Simulation summary

Zn on Y's site in cubic Y2O3 (Ia-3) (charge +1, spin 1, on the Y site with 6 O at a mean 2.28 Å, about C2 symmetry, nucleus: Y with 6 O at 2.23 to 2.36 Å, 2.36 Å from the atom with the most spin, mean of 2 alike) was studied in HSE06 (remark: a lower, rearranged state exists; the isotropic part lacks core polarization), where its smallest-magnitude principal value of the ⁸⁹Y hyperfine tensor equals 2.31 MHz, its ⁸⁹Y hyperfine A-tensor eigenvalue of second-largest magnitude equals 2.46 MHz and its largest-magnitude principal component of A(⁸⁹Y) equals 2.79 MHz.